DFT results

compound	symmetry	case	measured	theory	result
Bi₂Se₃	Fddd, No. 70	carriers: electrons	Bi2Se3 (R-3m): electron mass = 0.155 m_e	HSE06 with spin-orbit coupling where it matters, over all directions	electron effective mass 0.16 m0
PaErBa₂O₆	C2/m, No. 12	-	-	r2SCAN+rVV10	orientation-averaged dn/dp 1.99 10⁻³ per GPa; maximum stress-optic constant C 11.4 per TPa; maximum M2 (longitudinal acoustic mode) 1.15 10⁻¹⁵ s³/kg; highest value of the Brillouin figure n⁷p²/(ρv) 102.2 10⁻⁹ m² s/kg
Al₈NiGe	P4/mmm, No. 123	-	-	r²SCAN	compression modulus 95 GPa
ThNd₉	P4/m, No. 83	-	-	r2SCAN+rVV10	volumetric mass density 7.37 g/cm³; decomposition energy (negative if stable) 26 meV atom⁻¹; DOS at EF 1.31 per eV per atom